Computed values

We ran HSE06 on the (110) surface of CdSnBi2 (I-42d) (9.5 Å film) and found that its VBM depth below vacuum is 4.47 eV.
When Mg2Pt9Ag (#123) is calculated with rev-vdW-DF2, the near-Fermi-level density of states (DOS, window half-width ≈ 0.4 eV) is 0.763 states/eV per atom.